Simulation summary

## ZnSnMg2O4 [I4mm]
GGA-PBEsol results
CBM effective mass: 0.31 m₀

## HfWO5 [I4mm]
GGA-PBEsol results
CBM effective mass: 0.44 m₀

## ScIn3O6 [P-3m1]
DFT-LDA results
CBM effective mass: 0.22 m₀

## TiHfPb2O6 [P4mm]
GGA-PBEsol results
remark: doubtful
CBM effective mass: 0.95 m₀

## β-Ge3N4 [P6_3/m], +2% equibiaxial strain in (0001), other strain components zero
GGA-PBE results
CBM effective mass: 0.20 m₀

## TiZrHfSiO8 [P2]
r²SCAN results
remark: doubtful
CBM effective mass: 1.17 m₀

## AlGaIn2As4 [Pmm2], -2.4% equibiaxial strain in (100), other strain components zero
GGA-PBE results
CBM effective mass: 0.06 m₀

## spinel Rh2MgO4, +2% biaxial strain parallel to (111)
GGA-PBEsol results
CBM effective mass: 0.64 m₀

## CsBiZr2O6 [P4/mmm]
GGA-PBEsol results
CBM effective mass: 0.36 m₀

## Zr2PbBaO6 [Cm], -0.75% biaxial strain parallel to (100)
GGA-PBEsol results
CBM effective mass: 0.61 m₀

## Al4AsPSb2 [Pm]
r²SCAN results
CBM effective mass: 0.35 m₀

## Ta2PbO6 [Pnma], uniaxial strain ∥ [001]: +0.8%
GGA-PBEsol results
CBM effective mass: 1.08 m₀

## Mg2BaP2 [P-3m1], +2.25% biaxial strain parallel to (0001)
GGA-PBEsol results
CBM effective mass: 0.38 m₀

## Sc3InO6 [R3]
GGA-PBE results
CBM effective mass: 0.59 m₀

## AlGaSc2O6 [R3], -1.5% biaxial strain parallel to (0001)
MS2 results
CBM effective mass: 2.14 m₀

## Zr3HfS8 [I-42m]
GGA-PBEsol results
CBM effective mass: 0.25 m₀